Simulation summary

HfZrO4 (Pm) / GW (G0W0 from PBE) / calculated smallest direct gap: 5.384 eV
Mn₄NiGa₅ (P4/mmm), at the lattice parameters of Mn₄NiAl₅ / PBEsol / reflectance at 589 nm: 49.24 % / refractive index at 589 nm: 2.874 / extinction coefficient at 589 nm: 2.764 / refractive index at 193 nm: 1.962 / extinction coefficient at 193 nm: 3.095
C4Cl3CoO4Si (R3), +1.5% uniaxial strain along [11-20] / HSE06+D3 / calculated smallest direct gap: 5.431 eV / energy relative to the unstrained cell: -0.003 meV/atom / uniaxial stress, positive in tension: 0.072 GPa
lanthanum tribromide (R3̄) / MACE-MPA-0+D3(BJ) (machine-learned potential) / bulk modulus: 8 GPa
TiNBr (R-3m), +1.5% biaxial strain in the (0001) plane / r2SCAN+rVV10 / mean electron mass: 1.33 m_e
Lu₂CrAlO₆ (P4/mmm) / PBEsol (remark: not the ground state) / bulk modulus: 216 GPa
Ba₂CaNbS₆ (C2/m), pressurized to 4 GPa / PET-OMat-S (machine-learned potential) / volume: 24.4 Å³/atom
ordered Sr₀.₂₅Ca₁.₇₅Ni (P1) / r2SCAN / longest distance from Ni to its first shell of neighbours: 2.328 Å